## (021)-oriented KBaFeO3 surface (Cmce), top layer Ba, then O, from the bulk band edges
r2SCAN+U results
ionisation energy: 3.44 eV

## GeSiS4 (I-4), (110) surface, ending in half a plane of Ge over S, from the bulk band edges
HSE results
conduction band minimum below the vacuum level: 3.63 eV

## Nb6Sn5 (Immm), (013) surface, ending in Nb over Nb2Sn6 and, on the other side, ending in 2 Sn over Nb
r²SCAN results
mean surface energy γ: 1.48 J m⁻²
mean tensile surface stress averaged over in-plane directions: 2.0 N/m

## YAl3N4 (Cm), zirconium incorporated on the yttrium sublattice, at the allowed chemical potentials that minimize its formation energy
r2SCAN with HSE06 band edges results
remark: further charges may be stable
formation energy in the +1 charge state with the Fermi level at the valence band maximum: -2.98 eV
formation energy in the -1 charge state with the Fermi level at the valence band maximum: 5.06 eV

## Al11O15N (P1), oxygen vacancy defect, crystallographic site 1a located at 0.5, 1.0, 0.25
r2SCAN with HSE06 band edges results
remark: further charges may be stable
ZPL energy for hole capture by the 0 charge state: 3.06 eV
E_rel (h⁺ capture at q = 0): 1.60 eV
mean phonon energy of the q → q + 1 hole-capture transition with q = 0: 68 meV
lower bound on the electron–phonon coupling strength (Huang–Rhys S) for hole capture at defect charge 0: 23.7
classical hole capture barrier from the configuration coordinate diagram (initial charge 0): 0.33 eV
free-to-bound emission peak (radiative hole capture, initial q = 0): 1.46 eV

## Cu2CdSiTe2Se2 (Fmm2), F on Se's site
r2SCAN+rVV10 with HSE06 band edges results
(+/0) charge transition level below the CBM: 0.01 eV

## BaCaZnP2 (Cmc21), phosphorus vacancy defect, crystallographic site 4a located at 0, 0.45, 0.51
r2SCAN+rVV10 with HSE06 band edges results
remark: further charges may be stable
luminescence band width at room temperature for capture of an electron by the defect with charge +2: 0.30 eV

## HgGa4As4Se (R3m), neutral selenium vacancy defect, in the selenium-rich limit
r2SCAN+rVV10 results
formation enthalpy: 1.47 eV

## lead zirconate titanate 50/50 (P4mm), cobalt incorporated on the zirconium sublattice
r2SCAN with HSE06 band edges results
remark: further charges may be stable
zero-phonon line for electron capture in charge state -1: 1.76 eV
E_rel (e⁻ capture at q = -1): 1.00 eV
⟨ħω⟩ (e⁻ capture, initial q = -1): 64 meV
classical barrier for electron capture by multiphonon emission at a center of charge -1: 0.14 eV
PL peak position for radiative electron capture by the -1 charge state: 0.76 eV
luminescence band width at room temperature for capture of an electron by the defect with charge -1: 0.65 eV

## (110)-oriented Cu2Si surface (Immm), top layer Cu2Si, then Cu2Si
r²SCAN results
isotropic part of the surface stress tensor (positive for tension): 2.5 N/m

## HgCd2S3 (Cmc21), iron incorporated on the cadmium sublattice
r2SCAN+rVV10 with HSE06 band edges results
remark: further charges may be stable
PL FWHM (300 K, hole capture, initial charge 0): 0.28 eV

## chalcopyrite copper gallium selenide, copper diffusion via vacancies, ion charge: 1, path: the easiest
r2SCAN on a learned potential's paths results
E_mig: 0.99 eV

## (100)-oriented La2PtCu surface (Pmc21), top layer LaCu, then LaPt
r²SCAN results
electron work function: 2.96 eV

## GaAlTeO6 (P42nm), (101) surface, ending in O over Al, from the bulk band edges
HSE results
conduction band minimum below the vacuum level: 4.70 eV

## (10-12)-oriented CaZrRuO6 surface (P-31c), top layer O, then O and O
r²SCAN results
electron work function: 6.06 eV

## (001)-oriented CuMg6ZnO8 surface (P4/mmm), top layer MgZnO2, then Mg2O2
r²SCAN results
electron work function: 3.55 eV

## IrSbAs (P21/c), phosphorus incorporated on the arsenic sublattice, at the allowed chemical potentials that minimize its formation energy
r2SCAN with HSE06 band edges results
formation energy with the Fermi level at midgap: 0.11 eV

## La1.75Gd0.25O3 (Ia-3), random alloy
HSE results
calculated band-gap energy: 4.85 eV

## BiSb3Te6 (Cm), interstitial Sb
r2SCAN+rVV10 with HSE06 band edges results
remark: further charges may be stable
(3+/0) charge transition level above the VBM: 0.46 eV
(3+/0) charge transition level below the CBM: 0.06 eV

## Ag2CdSnSeS3 (Cm), Al on Sn's site
HSE results
(0/-) charge transition level above the VBM: 0.06 eV
(0/-) charge transition level below the CBM: 1.06 eV

## Mo3Cr2MnB4 (Amm2), (011) surface, ending in B over Mo, Mo, B and Cr
r²SCAN results
electron work function: 4.41 eV

## (100)-oriented Ti3SnO8 surface (P2), top layer 2 O, then 2 Ti and, on the other side, top layer 2 O, then TiSn
r²SCAN results
mean surface energy γ: 1.64 J m⁻²
mean tensile surface stress averaged over in-plane directions: -3.1 N/m

## geikielite (magnesium metatitanate) (R-3), magnesium interstitial, at the allowed chemical potentials that minimize its formation energy
r2SCAN with HSE06 band edges results
remark: further charges may be stable
formation energy with the Fermi level at midgap: -1.19 eV

## Si0.033Mo0.967Te2 (P63/mmc), disordered solid solution
r2SCAN+rVV10 results
E_form: -0.27 eV/atom